| Compound | Method | Remark | Result |
|---|---|---|---|
| orthorhombic Mo₂C(010) on an orthorhombic SrSi₆N₈(010) substrate | r2SCAN+rVV10 | - | minimum interfacial distance 1.93 Å; interface dipole barrier -0.0663 eV |
| Pt(111) on ZrO2-ended BaZrO3(001) (cubic perovskite structure) | r2SCAN+rVV10 | this method failed a lab check: a work of adhesion's change between two substrates | separation work 1.43 J m⁻²; W_adh (upper limit 2 × metal surface energy) 1.43 J m⁻²; wetting angle θ 109 ° |